First-principles data

[HSE06] hexagonal Ba₂Zn₂Sb₂O (P6₃/mmc): theoretical lowest direct bandgap = 1.34 eV
[r²SCAN+rVV10] orthorhombic HfGeTe₄ (Cmc2₁): BTE-calculated LTC along the a axis at 300 K using r2SCAN = 6.37 W m⁻¹ K⁻¹, b-axis lattice thermal conductivity at 300 K from the Boltzmann transport equation with r2SCAN = 0.96 W m⁻¹ K⁻¹, lattice thermal conductivity along the c axis at 300 K (BTE, r2SCAN) = 2.50 W m⁻¹ K⁻¹, r2SCAN BTE mean free path Λ50 at 50% thermal conductivity accumulation at 300 K = 44.6 nm, directionally averaged lattice thermal conductivity κl at 300 K for a monoisotopic composition (Peierls–Boltzmann equation, r2SCAN) = 3.33 W m⁻¹ K⁻¹, 4ph scattering rate Γ_4ph normalised by the total rate for heat-carrying modes at 300 K (BTE with r2SCAN force constants) = 4.3 %
[r2SCAN] cubic CuBC₄N₄ (P4̄3m), (211) slab: γ_surf = 0.39 J m-2
[r²SCAN+rVV10] hexagonal Ba₃BiBO₃ (P6₃/mmc), (112̄8) slab: γ_surf = 0.76 J m-2